* a-InGaZnO4 cooled at a rate of 3 × 10¹² K/s, O atom (bonded to 2 In and 2 Zn; 2.76 Å from the defect) at an O vacancy (charge 0; the missing O was bonded to 2 In and 2 Zn; nearest metals In at 1.9 Å, In at 1.9 Å, Zn at 2.2 Å, Zn at 2.3 Å and Ga at 3.4 Å): LAK on r2SCAN geometries (remark: such values missed their lab check; a learned potential made the glass) quadrupole coupling C_Q of ¹⁷O 2.66 MHz
* Si3Ge (P-4m2) with Ga on 1.56% of the Ge sites (1.9×10²⁰ cm⁻³), ordered alloy, periodic array of neutral dopants, at the undoped r2SCAN lattice, no spin-orbit coupling: LAK on r2SCAN geometries (remark: not checked against measurements) Fermi level below the valence band edge 0.111 eV, Fermi level below the conduction band edge 1.008 eV
* polar orthorhombic (Pca21) HfO2 with Ba on 6.25% of the cation sites and Ta on 12.5% of the cation sites, no applied stress, random alloy modelled by one Hf26Ta4Ba2O64 SQS, single-domain, axis convention: 1 the longest axis, 3 parallel to P on the fluorite-referenced branch: r²SCAN (remark: not checked against measurements) elastic constant C44 89 GPa, elastic constant C55 74 GPa, elastic constant C66 107 GPa
* Ga-for-W substitution in amorphous Ta40W35Si25, averaged over sites: RPBE on r2SCAN geometries (remark: not checked against measurements; a learned potential made the glass; only 2 sites gave a value) substitution energy (against bulk Ga and bulk W) 0.17 eV